| compound | symmetry | case | functional | remark | result |
|---|---|---|---|---|---|
| NiSi2 | No. 225 | free-standing (111) slab, 1.24 nm thick,, 12 atomic layers, both faces Si-terminated and cut 0.78 Å above the next Ni layer, with 8 F atoms/nm² adsorbed in an ordered layer on the top face, 300 K, current along [10-1], by projection on atomic spheres | DFT-r2SCAN | - | relative contribution of atomic layer 12 from the top (silicon) to the ballistic conductance 9.6 % |
| α-Al2O3 | - | copper interstitial, charge 0, spin 1/2, about C1 symmetry, nucleus: O with 4 Al at 1.84 to 2.10 Å and 1 Cu at 2.35 Å, 2.1 Å from the atom with the most spin | r2SCAN on HSE06 geometries | this charge is never the stable one | local spin population from Voronoi analysis 0.096 electrons |